We ran r2SCAN meta-GGA on EuCuSn2 in Cmcm, No. 63 and found that its volume per atom is 24.4 Å³/atom.
When ZrAu6Al in C2/m, No. 12 is calculated with r2SCAN meta-GGA, the real part ε_1 of the complex permittivity for 633 nm light is -6.7 and the imaginary part of the dielectric constant at a wavelength of 633 nm is 23.
We ran r2SCAN meta-GGA on PmTb3N4 in P2/c, No. 13 and found that its volume per atom is 15.4 Å³/atom.
When Ta2CTeS in P3m1 is calculated with r2SCAN+rVV10, the elastic tensor component C11 is 261 GPa, the elastic tensor component C12 is 53.4 GPa, the elastic tensor component C13 is 19.6 GPa, the elastic tensor component C33 is 81.2 GPa, the elastic tensor component C44 is 23.4 GPa and the elastic tensor component C14 is 0.7 GPa.
We ran r2SCAN+rVV10 on Sr4TlSb3O in I4/mcm, No. 140 and found that its per-atom electron population of the occupied Tl(6s) states is 1.8, its mean energy of the filled thallium 6s states measured from the Fermi level is -6.15 eV, its per-atom electron population of the occupied Tl(6p) states is 1.7, its mean energy of the filled thallium 6p states measured from the Fermi level is -3.58 eV, its per-atom electron population of the occupied Sb(5s) states is 1.7 and its mean energy of the filled antimony 5s states measured from the Fermi level is -9.56 eV.
When ScZr4TiSi4 in P4/m is calculated with r2SCAN meta-GGA, the incompressibility is 132 GPa.
When La3SiN4F in Pnma, No. 62 is calculated with r2SCAN shifted to the HSE06 gap, the direct optical absorption onset E_onset at 1 μm⁻¹ is 3.46 eV, the calculated absorption onset relative to the band gap is 0.43 eV, the direct optical absorption onset E_onset at 10 μm⁻¹ is 3.84 eV, the direct-transition absorption coefficient α(589 nm) is 0.00 per μm and the theoretical maximum power conversion efficiency of a 0.5 μm thick solar cell from direct absorption is 1.7 %.
When β-SrCN2 in R-3m is calculated with r2SCAN meta-GGA, the K/G is 4.79, the v_l is 5.08 km/s, the transverse speed of sound is 2.05 km/s, the Debye-averaged speed of sound is 2.32 km/s, the T_Debye is 268 K and the minimum phonon thermal conductivity is 0.77 W/mK.
When the 121Sb Mössbauer spectrum of NdSb in Fm-3m is calculated with r2SCAN+rVV10, the chemical isomer shift of antimony with respect to InSb is 1.15 mm/s and the nuclear quadrupole coupling constant of antimony is 0.00 mm/s.
When KLaGeSe4 in P2_1, No. 4 is calculated with r2SCAN+rVV10, the CBM effective mass is 0.99 m_e.
When C18H15BrO3 in P2_1, No. 4 is calculated with r2SCAN + SOC, the valence-band spin splitting Δ_v is 0.00 meV and the CB spin splitting is 0.00 meV.
When V6IrPd in Pm-3, No. 200 is calculated with r2SCAN meta-GGA, the plasma frequency is 3.13 eV, the Fermi-surface rms average of v_F is 2.11 ×10⁵ m/s and the ρ_0λ product is 12.3 ×10⁻¹⁶ Ω m².
When double perovskite BaYMn2O6 in C2/m, No. 12 is calculated with r2SCAN+U, the elastic tensor component C11 is 236 GPa, the elastic tensor component C12 is 141 GPa, the elastic tensor component C13 is 119 GPa, the elastic tensor component C22 is 254 GPa, the elastic tensor component C23 is 125 GPa and the elastic tensor component C33 is 240 GPa.
We ran r2SCAN meta-GGA on Sr2WO5 in C2/c, No. 15 and found that its incompressibility is 96 GPa.
When K8Pd3H8 in C2/m, No. 12 is calculated with r2SCAN meta-GGA, the ΔE_hull is 36 meV/atom, the cohesive energy per atom is 2.26 eV/atom and the volumetric mass density is 2.55 g/cc.
We ran r2SCAN meta-GGA on Sr2NiAuN in P4/mmm and found that its magnitude of the Ni quadrupole coupling constant is 6.28 MHz, its highest-frequency Ni NQR line is 3.14 MHz, its nitrogen electric field gradient (V_zz) is -1.80 ×10²¹ V/m², its quadrupole asymmetry parameter for nitrogen is 0.00, its magnitude of the N quadrupole coupling constant is 0.890 MHz and its highest-frequency N NQR line is 0.667 MHz.
When Pd5Cu3 in Cmmm, No. 65 is calculated with r2SCAN meta-GGA, the calculated E_g is 0.00 eV.
We ran r2SCAN+rVV10 on CsAuSb2 in C2/m and found that its calculated band gap with SOC is 0.00 eV.
We ran r2SCAN meta-GGA on Pt2PoO4 in I4_1/a, No. 88 and found that its Fermi-level DOS including spin-orbit effects is 0.52 per eV per atom.
We ran HSE06 hybrid DFT on NaBa4Bi3O12 in Im-3m, No. 229 and found that its calculated band gap with SOC is 2.13 eV.
When RbCdAlF6 in Imma is calculated with r2SCAN meta-GGA, the nearest-neighbour Al–F distance is 1.80 angstrom, the nearest-neighbour Cd–F distance is 2.17 angstrom and the nearest-neighbour Rb–F distance is 2.90 angstrom.
We ran r2SCAN+rVV10 on CaTiBi3 in Pbcm, No. 57 and found that its magnitude of the Ti quadrupole coupling constant is 15.5 MHz and its highest-frequency Ti NQR line is 3.31 MHz.
When Ta6Cu8Be15 in Fm-3m, No. 225 is calculated with r2SCAN meta-GGA, the imaginary part of the dielectric constant due to interband transitions at 3 eV is 17 and the imaginary part of the dielectric constant due to interband transitions at 5 eV is 7.7.
We ran r2SCAN meta-GGA on Sc4Pt3In in P4/mmm, No. 123 and found that its plasma frequency is 4.87 eV, its Fermi-surface rms average of v_F is 5.70 ×10⁵ m/s, its ρ_0λ product is 12.3 ×10⁻¹⁶ Ω m², its ω_p,min is 4.63 eV, its plasma frequency along the direction where it is highest is 4.98 eV and its product of resistivity and electron mean free path along the most favourable axis is 11.9 ×10⁻¹⁶ Ω m².